- OH/H-terminated Si0.5Ge0.5(100), OH on dimer Si and H on dimer Ge, on alternate sides of the row, recoil ejection of GeH from the surface, outward-normal kick to the whole GeH group, 2 Ge-Ge and 1 Ge-Si bonds to the surface, Ge 2.09 Å below the highest atom, 1.22 nm² cell, 0 K, one trajectory, 8.068 eV recoil: r²SCAN molecular dynamics net potential-energy increase ΔEp after 11.8 fs 0.90 eV, net potential-energy increase ΔEp after 23.8 fs 2.57 eV, net potential-energy increase ΔEp after 38.8 fs 4.18 eV, net potential-energy increase ΔEp after 57.61 fs 4.33 eV, net potential-energy increase ΔEp after 81.94 fs 5.64 eV, net potential-energy increase ΔEp after 108.11 fs 5.44 eV
- aqueous [MoO3(C6H5O)(OH)]²⁻, distorted trigonal bipyramidal, singlet, ligand bound by 1 phenolic O; ligand, in any protonation state: phenolate: B3LYP-D4/C-PCM with no outer waters bond length r(O-H) at the H bearing the most positive charge 0.972 Å, ZPE 303.7 kJ mol⁻¹, number of atoms directly bonded to the molybdenum atom 5
- α-quartz SiO2 in P3221, Sn on Si's site next to interstitial Na, charge 0, spin 1/2, about C1 symmetry, nucleus: Na with 6 O at 2.19 to 2.42 Å, part of the defect, 2.89 Å from the atom with the most spin: PBEsol on HSE06 geometries CQ(²³Na) -3.50 MHz, N↑ − N↓ in the atom's Voronoi cell 0.001 electrons
- dissociation Si2H6* → SiH3SiH2* + H* on the mixed Ru/Si-terminated RuSi(110) surface (CsCl structure) precovered with 2.1 tmm per nm², 0.97 nm² cell, tmm: trimethylenemethane: RPBE//rev-vdW-DF2 (remark: a bond is so stretched that an adsorbate may be little more than its pieces) Ea,rev (from separately adsorbed products) 0.74 eV
- InN (P63mc) with S on 6.25% of the N sites (2.0×10²¹ cm⁻³), periodic array of neutral dopants, at the undoped r2SCAN lattice, no spin-orbit coupling: r2SCAN (remark: the same calculation in HSE06 missed its lab check) Fermi level position with respect to the valence band edge (EF − Ev) 2.124 eV, absorption-edge blueshift 2.323 eV, optical effective mass of electrons m*_opt 0.578 mₑ, unscreened Drude plasma energy 2.19 eV
- single iridium atom substituted into the titanium lattice 2.2 Å beneath the (0001) face: RPBE on rescaled rev-vdW-DF2 geometries (remark: the same calculation in rev-vdW-DF2 missed its lab check on pure metals; magnetic, but relaxed without spin) E_f(Ir_Ti) with respect to solid Ir and Ti -1.32 eV, energy of segregation from the corresponding site 4.5 Å deep to this site (negative if favorable) 0.04 eV
- Rh(cod)* + O* → Rh(cyclo[CH2CH2CHCHCH2CHCHCH])* + OH* on Rh(100), cod: 1,5-cyclooctadiene: rev-vdW-DF2 (remark: this method missed its lab check) transition-state energy relative to the separately adsorbed reactants 1.09 eV
- Rh at the Σ7 [-111] symmetric tilt boundary with a (321) boundary plane in bcc Mo, areal solute density 1/0.93 nm⁻²: RPBE (remark: the same calculation in r2SCAN missed its lab check) segregation energy at the most stable site, relative to a substitutional site in bulk Mo (negative = favorable segregation) -1.10 eV
- ZnGaInO4 in P2/m, monoclinic, Li–N defect pair (Li_Zn–N_O), cation-ordered structure, O site coordinated by 2 Ga + 2 Zn, average distance 2.03 Å, total magnetic moment 0 μB for q = 0 and 1 μB for q = -1, metastable configuration for q = 0: DD-r²SCAN (remark: one charge is never the lowest (negative U); a lower electronic state was found) (-1/0) charge transition level above the VBM 0.58 eV, (-1/0) charge transition level below the CBM 3.50 eV
- intermediate in the aqueous cleavage of the Ge-Ge bond of Ge(GeH3)2(OH)-GeH3 (a cluster model of germanium) by F⁻ with NH4⁺, 3 further explicit waters, etchant at 1 mol/L, its parts already together, direct path with no adduct; at this point: with the bond broken and a new group on the center: ωB97M-V/SMD//B3LYP-D4 charge of the central Ge in Knizia's intrinsic atomic orbital scheme 0.92 e, intrinsic atomic orbital (IAO) charge of the departing germanium -0.38 e, new-bond Ge–F Wiberg index 0.51
- Si, In–Te defect pair (In_Si–Te_Si), M_tot = 0 μ_B at q = +1, M_tot = 1 μ_B at q = 0: HISS (remark: depends on the cell's size; such values missed their lab check) reorganisation energy λ for q = +1, starting at the q = 0 equilibrium geometry 0.04 eV, Huang–Rhys S of the final charge state +1 after a vertical transition at the geometry of charge state 0 2.3, energy of the effective phonon mode at charge +1, 1D configuration coordinate for the +1/0 transition 16 meV, reorganisation energy λ for q = 0, starting at the q = +1 equilibrium geometry 0.03 eV, Huang–Rhys S of the final charge state 0 after a vertical transition at the geometry of charge state +1 2.0, energy of the effective phonon mode at charge 0, 1D configuration coordinate for the +1/0 transition 13 meV
- a free-standing (010) film of 7 cation layers cut from θ (C2/m) Al2O3, indexed on a 11.8 × 2.9 × 5.6 Å cell, bare: one-shot HSE06 on r²SCAN+rVV10 orbitals and geometries (remark: not checked against measurements; the k-mesh can miss a band edge) mean electron affinity of the two faces 3.47 eV
- reactant complex of the gas-phase ligand exchange MoHCp(CO)3 + Al(CH3)3 → Mo(CH3)Cp(CO)3 + AlH(CH3)2, total electron spin 0: PW6B95-D3(BJ)//ωB97X-D3(BJ) (remark: not checked against measurements) enthalpy relative to the separated reactants at 298 K -40.2 kJ mol⁻¹
- homogeneous gas-phase protolytic reaction between Rh(CH3O)2Cl and CH3OH producing Rh(CH3O)3 and HCl: PBE0-D3(BJ)//ωB97X-D3(BJ) (remark: the same calculation in ωB97M-V missed its lab check on activation energies; the saddle lies below the separated products) activation enthalpy at 298 K relative to the separated reactants on the singlet surface 47.7 kJ mol⁻¹
- the second transition state in the aqueous cleavage of the Si-O bond of SiH3-OH by water (helped by H3PO4), 3 further explicit waters, etchant at 1 mol/L, associative path; at this point: Si-O breaks and H transfer: B3LYP-D4/C-PCM Si(central)–O(leaving) bond length 2.072 Å, magnitude of the unstable-mode frequency 593 cm-1
- amorphous Ga-Zn oxide (Ga:Zn = 1:5), O atom (bonded to 1 Ga and 3 Zn at 1.89 to 2.46 Å), defect-free, quenched sample 4: LAK on r²SCAN geometries (remark: such values missed their lab check; a learned potential made the glass) ¹⁷O C_Q 3.67 MHz
- OsSi in Pm-3m, free-standing 0.47 nm diameter [100] nanowire, 4 atoms per repeat, as Os2Si2: r2SCAN (remark: magnetic here, unlike the bulk, perhaps spuriously; another spin state competes) density of states at the Fermi level 0.596 states/(eV atom)
- 2H-WSe2, N–Ta defect pair (N_Se–Ta_W), 2H polytype, at the measured lattice, charge 0, atom: W with 1 N at 2.00 Å and 5 Se at 2.53 to 2.56 Å, 2.0 Å from the defect: r2SCAN W Bader charge q (ground state) 1.31 e, Δq_Bader(W) relative to the pristine bulk 0.21 e
- C on O's site with added F near the interface of amorphous Al2O3 on amorphous InGaZnO4, 1.2 Å into the amorphous InGaZnO4 from interface 1: TASK (remark: one site in one model; the glass itself may hold the carrier; a nearby site is lower; a lower state of another sort isn't counted; includes a wider rearrangement of the stack; an unsure charge correction; its depth differs with its charge; the same calculation in HSE06 missed its lab check) Et − Ev (+5/+3), a-InGaZnO4 2.03 eV
- Ti on Si's site with added H near the interface of nitrided SiO2 on the polar faces of 4H-SiC, 3.1 Å into the 4H-SiC from interface 1, the Si face, (0001), of 4H-SiC against nitrided SiO2: HSE06 (remark: one site in one model; its depth differs with its charge) net magnetic moment (spin only) in charge state 0 1 μ_B, maximum on-site spin moment from Hirshfeld partitioning, on C, charge state 0 0.61 μ_B
- the transition state in the aqueous oxidation of the Si-H bond of Si(CH3)3-H (a cluster model of hydrogen-rich SiC or SiCO) by H2O2, 3 further explicit waters, etchant at 1 mol/L, one-step oxidation; at this point: Si-O forms, H-O forms, Si-H breaks, O-O breaks and 4 H transfers: ωB97M-V/SMD//B3LYP-D4 (remark: probably too high, as this functional overestimates saddles with a long O-O bond) WBI(Si–H_leaving) 0.55, charge of the central Si in Knizia's intrinsic atomic orbital scheme 1.32 e, intrinsic atomic orbital (IAO) charge of the departing hydrogen -0.04 e, Wiberg bond index of the forming Si–O bond 0.10
- CH3CH2I* → C2H5* + I* on Ru(0001) precovered with 2.9 PF3/nm², lateral cell area: 1.02 nm²: harmonic transition-state theory on r²SCAN+rVV10//rev-vdW-DF2 (remark: the same calculation in rev-vdW-DF2 missed its lab check on clean surfaces' barriers; any barrier to entering the layer is left out) log10 of the reactive sticking probability at 300 °C, assuming no blocking by the layer 0.0
- amorphous In-Zn oxide (In:Zn = 2:1), O atom (bonded to 4 In; 3.78 Å from the defect) (the higher in coupling of 2 such) at interstitial H (charge -1; as a hydroxyl; nearest metals In at 2.4 Å, In at 2.7 Å, In at 2.7 Å, In at 2.8 Å and Zn at 2.8 Å): r2SCAN (remark: such values missed their lab check; a learned potential made the glass; the structure isn't a minimum in HSE06; it may ionize in a larger cell; metals trap two of the electrons, and in HSE06 such forms are almost never as stable as charge +1) ¹⁷O C_Q 2.63 MHz, EFG asymmetry parameter η 0.68
- trisilylamine adsorbed on fluorinated bixbyite In2O3(111), with 3.4 bridging F per nm², coverage 0.56 per nm², intact: HSE06-D3//r²SCAN+rVV10 (remark: not checked against measurements; at best metastable, as a reacted form is lower in r2SCAN+rVV10; a bond of the surface opens) E_ads (negative for stable adsorption) -1.44 eV